DFT results

1. a shorted capacitor of polar (Pca21) Hf0.5Zr0.5O2 (111) between Rh(111) electrodes, 6 cation planes thick, ordered alloy, fcc Rh strained to fit the film, abrupt single-domain model, polarization counted from cubic fluorite, with 1 O removed for each outermost cation at its top interface, polarized away from the top interface: TASK on r²SCAN+rVV10 geometries (remark: not checked against measurements) change in the top electron barrier on going from the stoichiometric to the off-stoichiometric interface -0.50 eV
2. a shorted capacitor of polar (Pca21) HfO2 (001) between Mo(110) electrodes, 8 cation planes thick, bcc Mo strained to fit the film, abrupt single-domain model, polarization counted from cubic fluorite, with 1 O added for each outermost cation at its top interface, polarized toward the top interface: LDA on r²SCAN+rVV10 geometries (remark: not checked against measurements) change in the top electron barrier on going from the stoichiometric to the off-stoichiometric interface -0.43 eV
3. shorted FeCAP made of (111)-oriented Pca21 HfO₂ and Ru(0001) electrodes, 6 cation planes thick, hcp Ru strained to fit the film, abrupt single-domain model, polarization counted from cubic fluorite, with 1/2 F added for each outermost cation at its top interface, polarized toward the top interface: RPBE on r²SCAN+rVV10 geometries (remark: not checked against measurements) change in the top electron barrier on going from the stoichiometric to the off-stoichiometric interface -0.04 eV
4. T-phase (P4mm) BaTiO₃ (001) layer between two grounded Pt (001) contacts, 17 cation planes thick, ending in TiO2, fcc Pt strained to fit the film, abrupt single-domain model, with Al in place of all the outermost cations at its top interface, polarized toward the top interface: r²SCAN+rVV10 (remark: not checked against measurements; carriers spilled into the film in r2SCAN+rVV10, so barriers and fields reflect a pinned band edge, not the interface; carriers spilled into the film in r2SCAN+rVV10, so barriers and fields reflect a pinned band edge, not the interface in the reference capacitor) change in the top electron barrier on going from the stoichiometric to the off-stoichiometric interface 0.05 eV